Calculated properties

| Compound | Symmetry | Functional | ΔE_f [eV/atom] | lab value |
|---|---|---|---|---|
| GaHf₂Lu₃Mg₂O₁₂ | I4₁/acd | r2SCAN meta-GGA | -3.40 | - |
| FePt₂Ti | Pmmn | r2SCAN meta-GGA | -0.74 | - |
| Ni₄Pd₄W₃ | C2/m | r2SCAN meta-GGA | -0.03 | - |
| 2H-WSe2 | P63/mmc | r²SCAN+rVV10 | -0.61 | formation enthalpy = -185.5 kJ/mol (powder, 298.15 K, fluorine combustion calorimetry) |